Calculated properties

Sn5SiAs6 (Cm) by rVV10 => bulk modulus 33 GPa
Ag₃Ge (Pm3̄m, #221) by r2SCAN => bulk modulus 97 GPa
HfPbO₄ (Cmmm, #65) by PBEsol => bulk modulus 177 GPa
NbAgNi₄ (F4̄3m, #216) by optPBE-vdW => bulk modulus 186 GPa
FeRhAl2 (P4/mmm) by HSE06 => bulk modulus 190 GPa
Cd₂HgZnTeSe₂S (Pm, #6) by Stillinger-Weber (force field) => bulk modulus 57 GPa
AuCu₄Sn (F4̄3m, #216) by PET-OMat-S (machine-learned potential) => bulk modulus 115 GPa
K2TeBr4I2 (C2/m) by PET-OMAD-S+D3(BJ) (machine-learned potential) => bulk modulus 18 GPa
Cs₂Rb₂OIBr (I4mm, #107) by PBEsol => bulk modulus 11 GPa
HfVW (P3m1, #156) by PBEsol => bulk modulus 185 GPa
Cs₂RbGaF₆ (R3̄, #148) by PBEsol => bulk modulus 37 GPa
CsH₂As (C2, #5) by LDA => bulk modulus 19 GPa
LaWN3 (P21/m) by r2SCAN => bulk modulus 103 GPa
Sr₄Sn₂SiGe₃ (Cm, #8) by PBEsol => bulk modulus 45 GPa
Cr₂Ni₃AuPd₂ (Fmmm, #69) by SevenNet-0 (machine-learned potential) => bulk modulus 170 GPa
TaTiSi₂C₄ (P3m1, #156) by MACE-MPA-0 (machine-learned potential) => bulk modulus 171 GPa
Ta2V3 (Fmmm) by PBEsol => bulk modulus 197 GPa
LiZrRhPb (F4̄3m, #216) by PET-MAD-S 1.6 (machine-learned potential) => bulk modulus 112 GPa
ZrWMo2Si8 (P4/mmm) by PBEsol => bulk modulus 195 GPa
NiZnGe (Imma) by PBEsol => bulk modulus 118 GPa
SrMg₂As₂ (C2/m, #12) by r2SCAN => bulk modulus 53 GPa
Ba₂Ag₂AsP (P6̄m2, #187) by HSE06 => bulk modulus 51 GPa
MgTiIrRh (F4̄3m, #216) by HISS => bulk modulus 216 GPa
Ga4P2AsSb (P-4m2) by GFN1-xTB (tight binding) => bulk modulus 63 GPa